Q: What does PBEsol on r2SCAN geometries give for Sc impurity in AuAl2 (Fm-3m) (chemical-potential range limited by precipitation of the pure elements or by vacancies forming spontaneously, without other compounds as competing phases) (remark: the same calculation in r2SCAN missed its lab check)?
A: The equilibrium activation energy for diffusion by the Al vacancy mechanism, relative to its most stable site (Au-rich limit) is 2.08 eV and the activation energy for Al-vacancy-mediated diffusion at equilibrium under Al-rich conditions, referenced to the most stable site is 2.76 eV.

Task: estimate the optB86b-vdW on r2SCAN geometries result for dissolved Cr in RhAl (Pm-3m) (rich limits set by the pure elements or spontaneous vacancies, ignoring other compounds) (remark: the same calculation in r2SCAN missed its lab check).
Answer: equilibrium activation energy for diffusion by the Al vacancy mechanism, relative to its most stable site (Rh-rich limit) 2.88 eV and activation energy for Al-vacancy-mediated diffusion at equilibrium under Al-rich conditions, referenced to the most stable site 5.93 eV